DFT results

| compound | space group | system | theory | remark | result | measured |
|---|---|---|---|---|---|---|
| SnGeSi₁₀ | P3m1, no. 156 | - | GFN1-xTB (tight binding) | without LO-TO splitting | maximum zone-center phonon frequency (no LO-TO splitting) 466 cm⁻¹ | - |
| La₄PtSe₃ | Cmmm, no. 65 | +1% [010] uniaxial strain | PET-OMAD-S (machine-learned potential) | - | cell volume per atom 27.6 Å³ per atom | - |
| Mg₇Ga | P6̄m2, no. 187 | - | OFR2 | - | electronic DOS in a window of about ±0.2 eV centered on the Fermi energy 0.408 states/eV per atom | - |
| HfMo₂S₈ | P3̄m1, no. 164 | - | DD-RSH-CAM | - | calculated band gap 1.06 eV | - |
| RuFeCoGa | P4/nmm, no. 129 | - | v2-sregTM | - | electronic DOS in a window of about ±0.4 eV centered on the Fermi energy 0.557 states/eV per atom; spin polarization near the Fermi level 37.42 %; highest spin moment of any atom 2.758 Bohr magnetons | - |
| Hf7P3 | P63mc | - | r²SCAN+SOC | - | electronic DOS in a window of about ±0.4 eV centered on the Fermi energy 0.740 states/eV per atom | - |
| K₂CdSnBr₆ | R3, no. 146 | - | AM05 | - | C13 16.85 GPa; C33 22.88 GPa; C44 7.36 GPa; ν (Hill average) 0.362; polycrystalline longitudinal sound velocity 2.840 km/s; S-wave velocity of the polycrystalline material 1.320 km/s | - |
| MnS₂ | R3̄m, no. 166 | - | TM | doubtful: it includes the strain energy of another functional's geometry | formation energy per atom -0.70 eV atom⁻¹ | MnS2 (Pa-3): formation enthalpy -223.9 kJ/mol (298 K) |
| Al₂GaPAs₂ | Imm2, no. 44 | - | r²SCAN+D4 | - | cell volume per atom 21.8 Å³ per atom | - |
| MnNiGa | P63/mmc | - | HISS | - | net magnetic moment μ 1.44 μB per atom | - |
| Mg₃HfTi₂Pt₆ | Cmmm, no. 65 | - | hybrid DFT (HSE06) | - | net magnetic moment μ 0.14 μB per atom | - |
| C₂H₅F₆N₂Bi | P2₁/c, no. 14 | - | PBEsol+D3(BJ) | - | conduction-band effective mass 1.96 mₑ | - |
| SrAuSn2 | Cmcm | +2% uniaxial strain along [100] | vdW-DF-cx | - | electronic DOS in a window of about ±0.2 eV centered on the Fermi energy 0.345 states/eV per atom | - |
| Y₄PSb₃ | Cmmm, no. 65 | - | DFT (PBEsol) | - | formation energy per atom -1.28 eV atom⁻¹ | - |
| C18H16Cl2N4O2S2 | P-1 | - | r²SCAN+D3(BJ) | - | formation energy per atom -0.20 eV atom⁻¹ | - |
| Mg₂Pb₃S₃Se₂ | Imm2, no. 44 | -1% equibiaxial strain in (001) | hybrid DFT (HSE06) | - | calculated Eg^dir 1.029 eV; strain energy 1.790 meV atom⁻¹; mean in-plane stress σ∥ (positive = tensile) -1.145 GPa | - |